Computed values

Calculations on the gas-phase reaction Al(OMe)3 → AlH(OMe)2 + HCHO with transition-state theory on r2SCAN-D4//PBE0-D3(BJ) (remark: not checked against measurements; the saddle lies below the separated products) yield a log10 of the high-pressure rate constant in s⁻¹ (200 °C) of -7.4, a log10 of the high-pressure rate constant in s⁻¹ (300 °C) of -3.7 and a log10 of the high-pressure rate constant in s⁻¹ (400 °C) of -1.1.
Calculations on the gas-phase reaction GeCl3(NiPr2) → GeHCl3 + iPrN=CMe2 with transition-state theory on ωB97M(2)//PBE0-D3(BJ) (remark: not checked against measurements) yield a log10 of the high-pressure rate constant in s⁻¹ (200 °C) of -16.8, a log10 of the high-pressure rate constant in s⁻¹ (300 °C) of -11.5 and a log10 of the high-pressure rate constant in s⁻¹ (400 °C) of -7.8.
Calculations on the gas-phase reaction Si(OMe)3(OEt) → Si(OH)(OMe)3 + C2H4 with transition-state theory on ωB97M-V//PBE0-D3(BJ) (remark: not checked against measurements) yield a log10 of the high-pressure rate constant in s⁻¹ (200 °C) of -15.6, a log10 of the high-pressure rate constant in s⁻¹ (300 °C) of -10.5 and a log10 of the high-pressure rate constant in s⁻¹ (400 °C) of -6.9.
With transition-state theory on r2SCAN-D4//PBE0-D3(BJ), we obtain for the gas-phase reaction Ca(OtBu)2 → Ca(OH)(OtBu) + Me2C=CH2 (remark: not checked against measurements) a log10 of the high-pressure rate constant in s⁻¹ (200 °C) of -15.0, a log10 of the high-pressure rate constant in s⁻¹ (300 °C) of -10.0 and a log10 of the high-pressure rate constant in s⁻¹ (400 °C) of -6.5.
With transition-state theory on PBE0-D3(BJ), we obtain for the gas-phase reaction AlMe2(NEtMe) → AlHMe2 + MeN=CHMe (remark: not checked against measurements; the saddle lies below the separated products) a log10 of the high-pressure rate constant in s⁻¹ (200 °C) of -2.8, a log10 of the high-pressure rate constant in s⁻¹ (300 °C) of 0.0 and a log10 of the high-pressure rate constant in s⁻¹ (400 °C) of 2.0.
With transition-state theory on ωB97M-V//PBE0-D3(BJ), we obtain for the gas-phase reaction InH2(tBu) → InH3 + Me2C=CH2 (remark: not checked against measurements) a log10 of the high-pressure rate constant in s⁻¹ (200 °C) of -4.4, a log10 of the high-pressure rate constant in s⁻¹ (300 °C) of -1.4 and a log10 of the high-pressure rate constant in s⁻¹ (400 °C) of 0.7.
With transition-state theory on ωB97M-V//PBE0-D3(BJ), we obtain for the gas-phase reaction WHCl3 → WCl2 + HCl (remark: not checked against measurements; spin-contaminated; the products need a change of spin) a log10 of the high-pressure rate constant in s⁻¹ (200 °C) of -18.4, a log10 of the high-pressure rate constant in s⁻¹ (300 °C) of -12.7 and a log10 of the high-pressure rate constant in s⁻¹ (400 °C) of -8.6.
Calculations on the gas-phase reaction Ca(NEt2)2 → CaH(NEt2) + EtN=CHMe with transition-state theory on r2SCAN-D4//PBE0-D3(BJ) (remark: not checked against measurements; the saddle lies below the separated products) yield a log10 of the high-pressure rate constant in s⁻¹ (200 °C) of 2.0, a log10 of the high-pressure rate constant in s⁻¹ (300 °C) of 5.3 and a log10 of the high-pressure rate constant in s⁻¹ (400 °C) of 6.9.
Calculations on the gas-phase reaction AlCl2(OiPr) → AlCl2(OH) + propene with transition-state theory on PBE0-D3(BJ) (remark: not checked against measurements) yield a log10 of the high-pressure rate constant in s⁻¹ (200 °C) of -13.0, a log10 of the high-pressure rate constant in s⁻¹ (300 °C) of -8.3 and a log10 of the high-pressure rate constant in s⁻¹ (400 °C) of -4.9.
With transition-state theory on PBE0-D3(BJ), we obtain for the gas-phase reaction ZnMe(NEt2) → ZnMe(NHEt) + C2H4 (remark: not checked against measurements) a log10 of the high-pressure rate constant in s⁻¹ (200 °C) of -15.1, a log10 of the high-pressure rate constant in s⁻¹ (300 °C) of -10.0 and a log10 of the high-pressure rate constant in s⁻¹ (400 °C) of -6.5.
Calculations on the gas-phase reaction AsH2(OiPr) → AsH2(OH) + propene with transition-state theory on ωB97M(2)//PBE0-D3(BJ) (remark: not checked against measurements) yield a log10 of the high-pressure rate constant in s⁻¹ (200 °C) of -14.2, a log10 of the high-pressure rate constant in s⁻¹ (300 °C) of -9.3 and a log10 of the high-pressure rate constant in s⁻¹ (400 °C) of -5.8.
Calculations on the gas-phase reaction Sn(OMe)2 → SnH(OMe) + HCHO with transition-state theory on ωB97M(2)//PBE0-D3(BJ) (remark: not checked against measurements; the saddle lies below the separated products) yield a log10 of the high-pressure rate constant in s⁻¹ (200 °C) of -3.3, a log10 of the high-pressure rate constant in s⁻¹ (300 °C) of -0.3 and a log10 of the high-pressure rate constant in s⁻¹ (400 °C) of 1.8.
With transition-state theory on r2SCAN-D4//PBE0-D3(BJ), we obtain for the gas-phase reaction TeHPh → Te + C6H6 (remark: not checked against measurements; the products need a change of spin) a log10 of the high-pressure rate constant in s⁻¹ (200 °C) of -0.5, a log10 of the high-pressure rate constant in s⁻¹ (300 °C) of 1.8 and a log10 of the high-pressure rate constant in s⁻¹ (400 °C) of 3.5.
Calculations on the gas-phase reaction InH2Et → InH + C2H6 with transition-state theory on r2SCAN-D4//PBE0-D3(BJ) (remark: not checked against measurements) yield a log10 of the high-pressure rate constant in s⁻¹ (200 °C) of -9.8, a log10 of the high-pressure rate constant in s⁻¹ (300 °C) of -5.7 and a log10 of the high-pressure rate constant in s⁻¹ (400 °C) of -2.9.
Calculations on the gas-phase reaction P(NMe2)3 → PH(NMe2)2 + MeN=CH2 with transition-state theory on PBE0-D3(BJ) (remark: not checked against measurements) yield a log10 of the high-pressure rate constant in s⁻¹ (200 °C) of -14.6, a log10 of the high-pressure rate constant in s⁻¹ (300 °C) of -9.6 and a log10 of the high-pressure rate constant in s⁻¹ (400 °C) of -6.1.
With transition-state theory on ωB97M-V//PBE0-D3(BJ), we obtain for the gas-phase reaction W(O)HCl3 → WOCl2 + HCl (remark: not checked against measurements; the products need a change of spin) a log10 of the high-pressure rate constant in s⁻¹ (200 °C) of -3.8, a log10 of the high-pressure rate constant in s⁻¹ (300 °C) of -0.6 and a log10 of the high-pressure rate constant in s⁻¹ (400 °C) of 1.6.